Calculated properties

Crystal; Space group; Case; Theory; Remark; Result
β-gallium oxide; C2/m, no. 12; Cr substituting for Ga (Cr_Ga), Ga sublattice position coordinated by 6 O atoms, mean separation 2.00 Å, total spin magnetization 1 μB (charge state +2), 2 μB (charge state +1), metastable state of the +2 defect; HSE06; "may be a broken-symmetry spin state; the host also self-traps holes; such energies were too low in their lab check"; vertical photoionization energy (hole release from charge +2) 1.56 eV
rearranged form of bare C54-TiSi2(001), after adsorbing 0.6 H per nm²; -; surface unit cell of 1.57 nm²; r2SCAN+rVV10; -; "mean Bader charge before the modification (surface Ti bonded to 1 H of the added atoms) 1.26 e; mean Bader charge after the modification (surface Ti bonded to 1 H of the added atoms) 1.27 e; mean length of the intact back bonds to Si before the modification (surface Ti bonded to 1 H of the added atoms) 2.609 Å; mean length of the intact back bonds to Si after the modification (surface Ti bonded to 1 H of the added atoms) 2.642 Å"
gaseous Ru(CO)2(PMe3); -; name: dicarbonyl(trimethylphosphine)ruthenium; ωB97M-V//ωB97X-D3(BJ); -; ground-state spin multiplicity 1
amorphous SiO2 on amorphous InGaZnO4; -; "Zn atom (bonded to 4 O at 1.97 to 2.05 Å; 6.0 Å into the amorphous InGaZnO4 from the interface) in a stack"; PBEsol ΔSCF on HSE06 geometries; "atoms' shifts narrowly missed their lab check; one small model of the interface"; "core-level Zn 2p binding-energy shift (relative to the mean line inside the amorphous InGaZnO4) -0.18 eV; initial-state part of the Zn 2p shift (relative to the mean line inside the amorphous InGaZnO4) -0.18 eV; final-state (screening) part of the Zn 2p shift (relative to the mean line inside the amorphous InGaZnO4) 0.00 eV"
SiMe3(OMe) adsorbed on α-quartz SiO2(0001) with 9.7 geminal silanols per nm²; -; molecular adsorption, coverage 0.70 nm⁻²; CCSD(T)-corrected RPA+rSE//r2SCAN+rVV10; not checked against measurements; adsorption energy (negative if bound) -0.56 eV
a-InGaZnO (In:Ga:Zn = 2:1:1); -; "O atom (bonded to 2 In and 1 Zn; 3.31 Å from the defect) at interstitial H (charge +1; as a hydroxyl; nearest metals In at 2.6 Å, In at 2.7 Å, In at 2.7 Å, Zn at 2.8 Å and Ga at 3.2 Å)"; HSE06 on r2SCAN geometries; "such values missed their lab check; a learned potential made the glass"; quadrupole coupling C_Q of ¹⁷O 4.50 MHz
cyclo[C(CH₂CH₃)CH₂CH₂CH₂CH]* + * → cyclo[C(CH₂CH₃)CH₂CH₂CHCH]* + H* over Ru(0001); -; -; rev-vdW-DF2; this method missed its lab check; "activation barrier from the adsorbed reactant 0.23 eV; energy of the transition state relative to the gas-phase reactant -1.37 eV"
hafnium-doped β-Ga₂O₃ (C2/m) at a doping level of 9.5×10²⁰ cm⁻³ (2.5% of the gallium sites); -; neutral dopant in a periodic supercell, site coordinated by 6 O, undoped r2SCAN lattice parameters, without SOC; HSE06 on r2SCAN geometries; not checked against measurements; "Fermi level above the conduction band edge (undoped host with as many electrons in rigid bands) 1.044 eV; density of states at the Fermi level (undoped host with as many electrons in rigid bands) 1.7e+21 per eV per cm³"